Computed values

- vacant N site with F introduced at the defect near the boundary between Si2N2O and (001)-oriented Si, 0.2 Å into the Si from interface 1: HISS (remark: one site in one model; shallow levels aren't counted) thermodynamically stable charge state with the Fermi level at the Si valence band maximum 2 e, q(E_F = E_C), Si 0.00 e
- interstitial hydrogen near the interface between SiO2 and Si(111), 2.0 Å into the amorphous SiO2 from interface 1, bonded to 1 O at charge +1, bonded to 1 Si at charge -1: HISS (remark: one site in one model; shallow levels aren't counted; its rebonding leaves an atom further out short of a bond; the defect moves or rebonds away from this site; its depth differs with its charge) thermodynamically stable charge state with the Fermi level at the Si valence band maximum 1 e, q(E_F = E_C), Si -1 e
- H_i near the interfaces of HfO2 with a SiO2 interlayer on Si(110), 6.5 Å into the Si from interface 1, the upper (110) face of Si against SiO2, bonded to 2 Si at charge +1, bonded to 1 Si at charge -1: r2SCAN (remark: one site in one model; shallow levels aren't counted) thermodynamically stable charge state with the Fermi level at the Si valence band maximum 1 e, q(E_F = E_C), Si -1 e
- vacant O site with N introduced at the defect near the boundary between Al2O3 and (001)-oriented Si, 0.2 Å into the amorphous Al2O3 from interface 1, the upper (001) face of Si against Al2O3: HISS (remark: one site in one model; shallow levels aren't counted) thermodynamically stable charge state with the Fermi level at the Si valence band maximum 0.00 e, q(E_F = E_C), Si -1 e
- interstitial hydrogen near the interface between HfO2 and Si(001), 0.1 Å into the amorphous HfO2 from interface 2, the lower (001) face of Si against HfO2, bonded to 2 Si at charge +1, bonded to 1 Si at charge -1: HSE06 (remark: one site in one model; shallow levels aren't counted) thermodynamically stable charge state with the Fermi level at the Si valence band maximum 1 e, q(E_F = E_C), Si -1 e
- H_i near the interfaces of ZrO2 with a SiO2 interlayer on Si(001), 1.3 Å into the amorphous SiO2 from interface 1, the upper (001) face of Si against SiO2, bonded to 1 O at charge +1, bonded to 1 Si at charge -1: r2SCAN (remark: one site in one model; shallow levels aren't counted; its rebonding leaves an atom further out short of a bond; its depth differs with its charge) thermodynamically stable charge state with the Fermi level at the Si valence band maximum 1 e, q(E_F = E_C), Si -1 e
- V_Si + 2 H near the Si4O5N2/Si(001) interface, 3.4 Å into the Si from interface 1: HISS (remark: one site in one model; shallow levels aren't counted) thermodynamically stable charge state with the Fermi level at the Si valence band maximum 1 e, q(E_F = E_C), Si -1 e
- H_i near the interfaces of Hf0.5Zr0.5O2 with a SiO2 interlayer on Si(001), 0.7 Å into the amorphous SiO2 from interface 2, the first interface of SiO2 with Hf0.5Zr0.5O2, bonded to 1 O at charge +1, bonded to 1 Hf + 1 Zr at charge -1: TASK (remark: one site in one model; shallow levels aren't counted; its depth differs with its charge) thermodynamically stable charge state with the Fermi level at the Si valence band maximum 1 e, q(E_F = E_C), Si -1 e